* theta-Al₂O₃, Si_Al–Mg_Al, charge -1, spin 1/2, on the Al site with 4 O at a mean 1.77 Å and the Al site with 6 O at a mean 1.93 Å, about C1 symmetry, nucleus: O with 1 Si at 1.71 Å and 2 Al at 1.82 to 1.84 Å, 1.71 Å from the atom with the most spin: DD-PBE0 on HSE06 geometries (remark: this charge is never the stable one) ¹⁷O A_iso -164 MHz, ¹⁷O dipolar hyperfine coupling T (A∥ = a_iso + 2T) -15.2 MHz, ¹⁷O quadrupolar coupling constant CQ 3.77 MHz, integrated spin magnetization in the atom's Voronoi volume 0.105 electrons
* monoclinic ZrO₂, point defect Rh_Zr, charge 0, spin 1/2, about C1 symmetry, nucleus: O with 1 Rh at 1.96 Å and 2 Zr at 2.07 to 2.10 Å, 1.96 Å from the atom with the most spin: DD-PBE0 on HSE06 geometries ¹⁷O A_iso -0.10 MHz, ¹⁷O dipolar hyperfine coupling T (A∥ = a_iso + 2T) 1.94 MHz, ¹⁷O quadrupolar coupling constant CQ -6.49 MHz, integrated spin magnetization in the atom's Voronoi volume -0.016 electrons
* m-HfO₂, point defect Pb_Hf, charge +1, spin 1/2, about C1 symmetry, nucleus: O with 3 Hf at 2.05 to 2.13 Å, 2.66 Å from the atom with the most spin: PBEsol on HSE06 geometries ¹⁷O A_iso -2.76 MHz, ¹⁷O dipolar hyperfine coupling T (A∥ = a_iso + 2T) -10.1 MHz, integrated spin magnetization in the atom's Voronoi volume 0.064 electrons
* HfZrO4 [Pc], La on Hf's site next to Si on Hf's site, polar orthorhombic phase, Hf and Zr in alternate (001) planes, charge 0, spin 1/2, about C1 symmetry, nucleus: O with 1 Si at 1.69 Å, 1 Zr at 2.26 Å and 1 La at 2.61 Å, 2.09 Å from the atom with the most spin: DD-PBE0 on HSE06 geometries (remark: a lower, rearranged state exists) ¹⁷O A_iso -80.3 MHz, ¹⁷O dipolar hyperfine coupling T (A∥ = a_iso + 2T) -51.6 MHz, ¹⁷O quadrupolar coupling constant CQ 6.21 MHz, integrated spin magnetization in the atom's Voronoi volume 0.309 electrons
* beta-Ga2O3 [C2/m], Hg on Ga's site, charge +1, spin 1, on the Ga site with 6 O at a mean 2.00 Å, about Cs symmetry, nucleus: O with 3 Ga at 1.89 to 2.13 Å and 1 Hg at 2.14 Å, 2.14 Å from the atom with the most spin: DD-PBE0 on HSE06 geometries ¹⁷O A_iso -24.7 MHz, ¹⁷O dipolar hyperfine coupling T (A∥ = a_iso + 2T) -23.5 MHz, ¹⁷O quadrupolar coupling constant CQ -4.64 MHz, integrated spin magnetization in the atom's Voronoi volume 0.273 electrons
* HfSiO4 [I41/amd], F on O's site next to F on O's site, charge +1, spin 1/2, about C2 symmetry, nucleus: O with 1 Si at 1.63 Å and 2 Hf at 2.13 to 2.31 Å, 3.22 Å from the atom with the most spin, mean of 2 alike: HSE06 (remark: this charge is never the stable one) ¹⁷O A_iso -5.39 MHz, ¹⁷O dipolar hyperfine coupling T (A∥ = a_iso + 2T) -1.27 MHz, integrated spin magnetization in the atom's Voronoi volume 0.014 electrons, integrated s spin density inside the atomic PAW sphere 0.001 electrons, site-projected net spin of p character (PAW sphere) 0.004 electrons
* alpha-quartz SiO2 [P3221], Bi on Si's site, charge 0, spin 1/2, about C1 symmetry, nucleus: O with 1 Si at 1.62 Å and 1 Bi at 2.11 Å, with the most spin: HSE06 ¹⁷O A_iso -77.6 MHz, ¹⁷O dipolar hyperfine coupling T (A∥ = a_iso + 2T) -52.2 MHz, integrated spin magnetization in the atom's Voronoi volume 0.299 electrons, integrated s spin density inside the atomic PAW sphere 0.011 electrons, site-projected net spin of p character (PAW sphere) 0.266 electrons
* rutile TiO₂, point defect Pt_Ti, charge -1, spin 1/2, about D2h symmetry, nucleus: O with 2 Ti at 1.87 to 1.88 Å and 1 Pt at 2.08 Å, 2.08 Å from the atom with the most spin, mean of 2 alike: r²SCAN on HSE06 geometries (remark: in a test radical the isotropic part was over 25% off the all-electron value) ¹⁷O A_iso -72.9 MHz, ¹⁷O dipolar hyperfine coupling T (A∥ = a_iso + 2T) -2.98 MHz